First-principles data

DFT (r2SCAN) gives Ge in place of Ga at the interface of Pd(001) on GaAs(001) (1.56×10¹⁴ per cm²) (remark: the reference site may not be converged; an idealized interface; this method failed its lab check on Si and Ge) an energy to transfer the dopant from the GaAs interior to the interface of -1.29 eV.
DFT (r2SCAN) gives the AuIn2/InGaAs2(001) interface an interfacial energy of 1.04 J/m2.
r2SCAN+rVV10 gives the AlP(100)/SnO(001) interface a work of separation W_sep of 0.76 J/m2, a shortest interatomic distance across the interface of 2.83 angstrom and an interface dipole of 1.26 eV.
r2SCAN+rVV10 gives I-42d CuGaSe2(110) on I-42d MgSiAs2(110) an ideal work of separation of 0.72 J/m2, a shortest interatomic distance across the interface of 2.24 angstrom and an interface dipole of 0.20 eV.
r2SCAN+rVV10 with HSE06 band edges predicts that the CuInSe2(110)/Ga2AsP(112) [zincblende (110)] heterointerface, fit 2 (remark: not checked against measurements) has a VBO (CuInSe2 − Ga2AsP) of -0.10 eV and a CBO (CuInSe2 − Ga2AsP) of -1.12 eV.
HSE06 + SOC predicts that the junction between In0.25Al0.625Ga0.125Sb and In0.75Al0.0625Ga0.1875As0.375Sb0.625 on a (001) AlSb substrate has a CBO (In0.75Al0.0625Ga0.1875As0.375Sb0.625 − In0.25Al0.625Ga0.125Sb) of -1.011 eV, a VBO (In0.25Al0.625Ga0.125Sb − In0.75Al0.0625Ga0.1875As0.375Sb0.625) of -0.094 eV, a computed Eg(In0.25Al0.625Ga0.125Sb) of 1.264 eV and a computed Eg(In0.75Al0.0625Ga0.1875As0.375Sb0.625) of 0.160 eV.
HSE06 + SOC predicts that InAs/AlAs0.8125Sb0.1875 on InP(001) has a CBO (AlAs0.8125Sb0.1875 − InAs) of 0.831 eV, a VBO (InAs − AlAs0.8125Sb0.1875) of 0.342 eV, a computed Eg(InAs) of 0.319 eV and a computed Eg(AlAs0.8125Sb0.1875) of 1.491 eV.
r2SCAN+rVV10 gives the GaSb(110)/ScTaO4(110) interface a work of separation W_sep of 0.42 J/m2, a shortest interatomic distance across the interface of 1.89 angstrom and an interface dipole of 0.65 eV.
r2SCAN+rVV10 gives the hexagonal BN(0001)/Au(111) interface (remark: an idealized interface; this method failed its lab check) a relaxed-ion inverse interface capacitance of 1.7 m²/F and an interface contribution to EOT (relaxed ions) of 0.6 angstrom.
r2SCAN+rVV10 with HSE06 band edges gives the SiC(110) (F-43m)/BeO(11-20) heterointerface a VBO (SiC − BeO) of 3.23 eV and a CBO (SiC − BeO) of -4.14 eV.
HSE06 + SOC gives the junction between InxGa1−xAs (x = 0.75) and In0.25Al0.3125Ga0.4375Sb on a (110) InAs substrate a CBO (In0.25Al0.3125Ga0.4375Sb − In0.75Ga0.25As) of 1.179 eV, a VBO (In0.75Ga0.25As − In0.25Al0.3125Ga0.4375Sb) of -0.573 eV, a computed Eg(In0.75Ga0.25As) of 0.174 eV and a computed Eg(In0.25Al0.3125Ga0.4375Sb) of 0.780 eV.
DFT (r2SCAN) gives the RhSi/GaN(000-1) interface an interfacial energy of 1.15 J/m2.
r2SCAN with HSE06 band edges predicts that the Zr3Ga2/InAs(001) interface (remark: this method failed its lab check) has a Schottky barrier to the conduction band of -0.42 eV and a Schottky barrier to the valence band of 0.67 eV.
r2SCAN+rVV10 gives the TaGe2(10-10)/AlP(110) interface (remark: this method failed a lab check: work of separation) a work of separation W_sep of 1.81 J/m2.
r2SCAN with HSE06 band edges gives the TaPd2/AlGaN2(000-1) interface (remark: this method failed its lab check) a Schottky barrier to the conduction band of 2.12 eV and a Schottky barrier to the valence band of 2.06 eV.
DFT (r2SCAN) predicts that amorphous SiO2/largely crystalline HfO2 with a mixed oxide layer of 50% Ca and 50% Sr (remark: a learned potential made the glass) has a threshold voltage shift ΔVth of -1.178 V, an additional thickness of 2.243 angstrom and a formation energy E_f per cation (crystalline oxide reference) of -0.873 eV.
r2SCAN+rVV10 gives 1L-MoTe2/As(01-12) a work per unit area to rigidly separate the interface of 0.360 J/m2, an interlayer distance of 3.488 angstrom, a WF of the contact of 4.483 eV and a ΔE_vac on adding the sheet of -0.107 eV.
r2SCAN with hybrid band edges gives Y2Zr2O7/Ge (remark: a learned potential made the glass; this method failed its lab check) a conduction-band offset ΔEc (Y2Zr2O7 relative to Ge) of 2.474 eV and a valence-band offset ΔEv (barrier for holes) of 2.634 eV.
r2SCAN+rVV10 gives the RuSi(110)/RbDyS2(10-11) interface a work of separation W_sep of 1.03 J/m2, a shortest interatomic distance across the interface of 2.16 angstrom and an interface dipole of 2.82 eV.
r2SCAN with HSE06 band edges gives the Ti2Pd/GaAs(001) interface (remark: this method failed its lab check) a Schottky barrier to the conduction band of 0.47 eV and a Schottky barrier to the valence band of 0.76 eV.
r2SCAN+rVV10 gives the LaMg(110)/BaGeF6(11-20) interface a shortest interatomic distance across the interface of 2.26 angstrom and an interface dipole of 0.67 eV.
r2SCAN+rVV10 with HSE06 band edges gives the La2Si2O7(011)/Ba4Sb2O(001) heterointerface a VBO (La2Si2O7 − Ba4Sb2O) of -4.61 eV and a CBO (La2Si2O7 − Ba4Sb2O) of 1.39 eV.
r2SCAN+rVV10 gives the YbHg(111)/MnPS3(001) interface a shortest interatomic distance across the interface of 2.76 angstrom and an interface dipole of -1.52 eV.
HSE06 + SOC gives the junction between CdSe and Hg0.625Cd0.375S0.8125Te0.1875 on a (001) GaSb substrate a CBO (Hg0.625Cd0.375S0.8125Te0.1875 − CdSe) of -0.543 eV, a VBO (CdSe − Hg0.625Cd0.375S0.8125Te0.1875) of -0.270 eV, a computed Eg(CdSe) of 1.388 eV and a computed Eg(Hg0.625Cd0.375S0.8125Te0.1875) of 0.575 eV.
hybrid DFT (HSE06) gives hydrogen interstitial at the PtSi(110)/Si0.5Ge0.5(111) interface (1.25×10¹⁴ per cm²) (remark: another sort of site lies lower; the Fermi level reaches a band edge; an idealized interface; the same calculation in r2SCAN failed its lab check) a change in the conduction-band Schottky barrier with dopant segregation (doped − undoped) of 0.00 eV.
r2SCAN+rVV10 gives the AuZn(100)/ZnPdF6(12-32) interface (remark: this method failed a lab check: work of separation) a work of separation W_sep of 3.43 J/m2.
r2SCAN+rVV10 predicts that the SrBi2Ta2O9(100)/Ar(100) interface has a work of separation W_sep of 0.11 J/m2, a shortest interatomic distance across the interface of 3.24 angstrom and an interface dipole of 0.33 eV.
r2SCAN+rVV10 with HSE06 band edges gives the RbGeI3(110)/BAs(110) heterointerface a VBO (RbGeI3 − BAs) of 0.49 eV and a CBO (RbGeI3 − BAs) of -0.91 eV.
r2SCAN+rVV10 predicts that the Mo5Si3(100)/AgCd2GaS4(100) interface has a shortest interatomic distance across the interface of 2.41 angstrom and an interface dipole of -0.33 eV.
r2SCAN+rVV10 with HSE06 band edges gives 1L-ZrNCl/Bi(01-12) (remark: this method failed a lab check: a barrier's change between two contacts, against spectra) a Schottky barrier to the conduction band of 0.198 eV and a Schottky barrier to the valence band of 2.683 eV.
r2SCAN+rVV10 with HSE06 band edges gives FeSi(110) contacted by Zr5Te4(100) (remark: this method failed a lab check: a barrier's change between two metals on one substrate) a Schottky barrier to the conduction band of 0.77 eV and a Schottky barrier to the valence band of 0.68 eV.
r2SCAN+rVV10 predicts that the FeP2(101)/InGaN2(100) [wurtzite (11-20)] interface has a work of separation W_sep of 2.73 J/m2, a shortest interatomic distance across the interface of 1.76 angstrom and an interface dipole of 1.18 eV.